Crystal  Space group  System  Functional  Remark  Result  experimental value
cubic titanium(IV) sulfide  -  -  PBE0  doubtful  calculated max. energy gap near EF 0.703 eV  TiS2 (CdI2 type, P-3m1): band gap = 0.3 eV (single crystal)
Sc3Ru2Cu  No. 123  Ni-on-Ru substitution, doped with 12.5% nickel  r2SCAN  -  unit cell dimension a 3.222 angstrom; c lattice constant 9.523 angstrom; ⟨d⟩ from the doped site to its 14 NNs 2.957 angstrom; volume change per atom -0.407 %  -
WMoSe3Te  No. 164  Bi-on-Te substitution, 1/8 substitution  r²SCAN+D3(BJ)  -  unit cell dimension a 3.356 angstrom; c lattice constant 26.70 angstrom; ⟨d⟩ from the doped site to its 3 NNs 2.858 angstrom; volume change per atom 0.111 %  -
B3N2As  No. 156  neutral N vacancy (site 3 of 4), 48-atom supercell, referenced to the pure elements  HSE06  doubtful: it includes the strain energy of another functional's geometry  defect formation enthalpy ΔHf 5.62 eV  -
copper thiophosphate  No. 31  Mn-on-Cu substitution (site 1 of 2), 1/12 substitution  PBEsol  -  net spin magnetic moment per cell 4 μB; largest single-site spin moment (m_max) 3.345 μB  -
Zr2ZnN(001)  No. 63  6.6-Å-thick slab  r²SCAN+SOC  -  E_vac − EF 3.48 eV  -
lithium chloride  -  (110) film, approximately 12 Å thick, with Na on the outermost Li sites  HSE06  -  calculated band gap 4.29 eV  -
Ti5Te4  No. 87  Li-on-Ti substitution (7-fold site), 1/15 substitution  HSE06  -  ΔE_sub 0.10 eV  -
Y4C5  Pbam  B substituting for C (site 1 of 3), 1 in 20  AM05  doubtful: the cells may differ in a second way, such as a distortion that only some of them made, so their differences needn't come from the stated change  D(E) averaged from about 0.4 eV below to about 0.4 eV above EF 0.362 states/eV per atom  -
Ga2AlInAs2Sb2  No. 12  -  PET-OMAD-S (machine-learned potential)  -  compression modulus 47 GPa  -
HfSn2S6  P-31m  sheet, 2 layers  rVV10  doubtful: the cells may differ in a second way, such as a distortion that only some of them made, so their differences needn't come from the stated change  conduction band minimum below the vacuum level 6.05 eV  -
Y6PdBi2(10-10)  No. 189  21.7-Å-thick slab  PBEsol  -  surface energy per unit area 0.97 J/m^2  -
Ti2Nb3Ru5  -  (100) film, roughly 13 Å in thickness, a {211} face of the cubic parent, outermost ruthenium substituted with nickel  HISS  -  E_vac − EF 3.85 eV  -
CrMoFe  No. 65  -  SCAN+rVV10  doubtful: it includes the strain energy of another functional's geometry  ΔH_mix relative to Cr2Fe (Fmmm) and Mo2Fe (Fmmm) -82.86 meV/atom  -
CaPd4In2  No. 140  -  r2SCAN  -  V/N 19.7 Å³/atom  -
ZnGa2SSe3  P1  neutral Se vacancy (site 2 of 3), 35-atom cell, from the pure elements  PET-OMat-S (machine-learned potential)  -  defect formation enthalpy ΔHf 2.37 eV  -